DFT results

Calculations on GaMnRh2 (Fm-3m) with DFT-PBEsol yield a magnetization M of 1.02 Bohr magnetons per atom. Calculations on AgInSn2 (P4/mmm) (shear strain of +2.25% between the [100] and [001] directions) with AM05 yield a lowest Γ-point phonon frequency excluding acoustic modes (imaginary reported as negative) of 38.19 1/cm. With DFT (LDA), we obtain for SnTe8Ti2Zr (C2/m) (remark: doubtful: it includes the strain energy of another functional's geometry) an alloy formation enthalpy from the P2/m parent compounds ZrTiTe4 and SnTiTe4 of 29.00 meV per atom. With HSE06+BSE, we obtain for AlB2N3 (Cm) (-3% uniaxial strain along [100], other dimensions held) a refractive index at λ = 589 nm from the Bethe–Salpeter equation of 2.339.